Calculated properties

[r2SCAN+rVV10] adsorbate-free Si(111) (2×2) surface with adatoms and rest atoms, surface Si atom (bonded to 4 Si; 1.0 Å below the adsorbate-free surface's top heavy atom) beside reacted AlMe2Cl (split into CH3AlCl (on Si) and CH3 (on Si)), coverage 0.65 × 10¹⁴ cm⁻² (remark: the real surface's full reconstruction is left out; other products may be lower): smallest bond length d(Si–Si) = 2.38 angstrom, maximum Si–Si bond length = 2.56 angstrom